Crystal & Symmetry & Functional & Remark & Result & experimental value \\
\hline
TaNbRe2 & Fm-3m & the RPA on formation and cohesion (on r²SCAN's orbitals) & - & RPA energy of formation ΔEf -0.41 eV atom⁻¹; RPA atomization energy per atom 8.10 eV atom⁻¹ & - \\
cubic perovskite BaNbO3 & - & the RPA on formation and cohesion (on r²SCAN's orbitals) & - & RPA energy of formation ΔEf -3.06 eV atom⁻¹; RPA atomization energy per atom 6.29 eV atom⁻¹ & - \\
stibnite-type bismuth(III) sulfide & - & the RPA on formation and cohesion (on r²SCAN's orbitals) & - & RPA energy of formation ΔEf -0.43 eV atom⁻¹; RPA atomization energy per atom 3.08 eV atom⁻¹ & formation enthalpy = -143.1 kJ/mol (bismuthinite), cohesive energy = 2.89 eV per atom (heats of formation) \\
Ti2Ge & P63/mmc & the RPA on formation and cohesion (on r²SCAN's orbitals) & from hcp Ti & RPA energy of formation ΔEf -0.56 eV atom⁻¹ & - \\
Al2CS & P-4m2 & the RPA on formation and cohesion (on r²SCAN's orbitals) & - & RPA energy of formation ΔEf -0.77 eV atom⁻¹; RPA atomization energy per atom 4.84 eV atom⁻¹ & - \\
MnCoNiSi & F-43m & the RPA on formation and cohesion (on r²SCAN's orbitals) & from α-Mn and ferromagnetic hcp Co & RPA energy of formation ΔEf -0.29 eV atom⁻¹ & - \\
L12 NbRu3 & Pm-3m & the RPA on formation and cohesion (on r²SCAN's orbitals) & - & RPA energy of formation ΔEf -0.15 eV atom⁻¹; RPA atomization energy per atom 6.82 eV atom⁻¹ & - \\
silver niobium oxide (AgNbO3) & R-3 & the RPA on formation and cohesion (on r²SCAN's orbitals) & - & RPA energy of formation ΔEf -1.99 eV atom⁻¹; RPA atomization energy per atom 5.40 eV atom⁻¹ & - \\
2H-NaTaS2 & - & the RPA on formation and cohesion (on r²SCAN's orbitals) & - & RPA energy of formation ΔEf -1.37 eV atom⁻¹; RPA atomization energy per atom 5.01 eV atom⁻¹ & - \\
Ti3N2 & Immm & the RPA on formation and cohesion (on r²SCAN's orbitals) & from hcp Ti & RPA energy of formation ΔEf -1.51 eV atom⁻¹ & - \\
nickel triphosphide (NiP3) & Im-3 & the RPA on formation and cohesion (on r²SCAN's orbitals) & - & RPA energy of formation ΔEf -0.27 eV atom⁻¹; RPA atomization energy per atom 3.84 eV atom⁻¹ & formation enthalpy = -157.8 kJ/mol (298 K, relative to white phosphorus) \\
Ca2AgAsSe & P-6m2 & the RPA on formation and cohesion (on r²SCAN's orbitals) & from grey As & RPA energy of formation ΔEf -1.32 eV atom⁻¹ & - \\
hexagonal close-packed nickel & - & the RPA on formation and cohesion (on r²SCAN's orbitals) & - & RPA energy of formation ΔEf 0.00 eV atom⁻¹; RPA atomization energy per atom 4.26 eV atom⁻¹ & Ni (fcc, Fm-3m): cohesive energy = 4.44 eV per atom \\
NaTaN2 & R3 & the RPA on formation and cohesion (on r²SCAN's orbitals) & - & RPA energy of formation ΔEf -0.87 eV atom⁻¹; RPA atomization energy per atom 5.53 eV atom⁻¹ & - \\
TbCrSi & P4/nmm & the RPA on formation and cohesion (on r²SCAN's orbitals) & - & RPA energy of formation ΔEf -0.49 eV atom⁻¹ & - \\
fluorite-type CuAl2 & Fm-3m & the RPA on formation and cohesion (on r²SCAN's orbitals) & - & RPA energy of formation ΔEf -0.18 eV atom⁻¹; RPA atomization energy per atom 3.41 eV atom⁻¹ & CuAl2 (I4/mcm): formation enthalpy = -9.75 kcal/mol (298 K) \\
Ba2Nb4O7 & I4/mmm & the RPA on formation and cohesion (on r²SCAN's orbitals) & - & RPA energy of formation ΔEf -2.65 eV atom⁻¹; RPA atomization energy per atom 6.39 eV atom⁻¹ & - \\